| Compound | Space group | System | Theory | Substitutional energy [eV] |
|---|---|---|---|---|
| hexagonal Si3 Ti1 W1 Zr3 | No. 188 | substitutional Hf impurity at the Ti site ($\mathrm{Hf_{Ti}}$), 1 in 4 | DFT-HSE06 | 0.42 |